| Crystal | System | Method | Remark | Result |
|---|---|---|---|---|
| amorphous InGaZnO4 with 6.9 OH per nm² | reaction O-H* + Ti(NMe2)4 → O-Ti(NMe2)3* + HNMe2 (first ligand exchange), 1.16 nm² cell | r2SCAN+rVV10 | one patch of a glass that a learned potential made; other bonds change too | d(H–N) at the TS (bond formed) 1.49 Å; d(Ti–O) at the TS (bond formed) 2.91 Å; d(O–H) at the TS (bond cleaved) 1.09 Å; d(Ti–N) at the TS (bond cleaved) 2.07 Å; lower bound on the size of the imaginary frequency along the reaction coordinate at the TS 114 cm^-1 |
| α-cristobalite SiO2(101) with 4.9 Q3 silanols (single Si-OH) per nm² | reaction O-Sn(NMe2)3* + H → O-Sn(NMe2)2* + HNMe2 (ligand's removal by a hydrogen atom; following O-H* + Sn(NMe2)4 → O-Sn(NMe2)3* + HNMe2; the grafted Sn is bonded to one O of the surface), lateral cell area of 1.63 nm² | r2SCAN+rVV10 | - | d(H–N) at the TS (bond formed) 1.66 Å; d(Sn–N) at the TS (bond cleaved) 2.07 Å; lower bound on the size of the imaginary frequency along the reaction coordinate at the TS 739 cm^-1 |
| β-Si3N4(0001) with 6.0 OH and 6.0 NH per nm² | reaction O-H* + Ru(EtCp)(NC4H4) → O-Ru(EtCp)* + pyrrole (Ru(EtCp)(NC4H4) = (ethylcyclopentadienyl)(pyrrolyl)ruthenium), 1.50 nm² cell | r2SCAN+rVV10 | the slab has a lower form | dTS(H–N) of the bond formed in the reaction 1.02 Å; dTS(Ru–O) of the bond formed in the reaction 2.74 Å; dTS(O–H) of the bond cleaved in the reaction 2.05 Å; dTS(Ru–N) of the bond cleaved in the reaction 2.55 Å; smallest of the 4 scissile ruthenium–carbon bond distances at the transition state 2.21 Å; longest ruthenium–carbon distance in the transition state among the 4 such bonds broken in the reaction 2.35 Å |
| bare TiN(100) | reaction HBpin → C6H12BO2* + H* (by C-H scission, with the H going to the surface's N; HBpin = pinacolborane), 1.16 nm² cell | r2SCAN+rVV10 | - | dTS(H–N) of the bond formed in the reaction 1.23 Å; dTS(C–H) of the bond cleaved in the reaction 1.61 Å; lower bound for the imaginary normal-mode frequency of the first-order saddle point 1109 cm^-1 |
| hydroxylated monoclinic-phase HfO2 (-111), OH site density 2.3 per nm² terminal plus 2.3 per nm² bridging | reaction O-H* + Hf(NEt2)4 → O-Hf(NEt2)3* + HNEt2 (first ligand exchange), lateral cell area of 1.31 nm² | r2SCAN+rVV10 | crowded by its periodic images | d(H–N) at the TS (bond formed) 1.41 Å; d(Hf–O) at the TS (bond formed) 2.25 Å; d(O–H) at the TS (bond cleaved) 1.13 Å; d(Hf–N) at the TS (bond cleaved) 2.16 Å; lower bound on the size of the imaginary frequency along the reaction coordinate at the TS 276 cm^-1 |
| Si(100)-(2×1)-H with singly H-terminated dimer atoms | reaction Si-H* + Ti(NMe2)4 → Si-Ti(NMe2)3* + HNMe2 (ligand exchange on a hydrogen-ended surface), lateral cell area of 1.18 nm² | r2SCAN+rVV10 | - | d(H–N) at the TS (bond formed) 1.30 Å; d(Ti–Si) at the TS (bond formed) 4.41 Å; d(Si–H) at the TS (bond cleaved) 1.85 Å; d(Ti–N) at the TS (bond cleaved) 2.04 Å; lower bound on the size of the imaginary frequency along the reaction coordinate at the TS 864 cm^-1 |
| hydroxylated m-ZrO2(-111) (4.5 bridging OH nm⁻²) | reaction O-Zr(C5H5)(NMe2)2* → O-Zr(C5H5)(NMeCH2)* + HNMe2 (hydrogen transfer between ligands; following O-H* + ZrCp(NMe2)3 → O-Zr(C5H5)(NMe2)2* + HNMe2; the grafted Zr is bonded to two O of the surface), lateral cell area of 1.33 nm² | r2SCAN+rVV10 | - | d(H–N) at the TS (bond formed) 1.25 Å; d(C–H) at the TS (bond cleaved) 1.67 Å; TS bond length of the shorter of the two Zr–N bonds that are cleaved 2.50 Å; TS bond length of the longer of the two Zr–N bonds that are cleaved 2.65 Å; lower bound on the size of the imaginary frequency along the reaction coordinate at the TS 993 cm^-1 |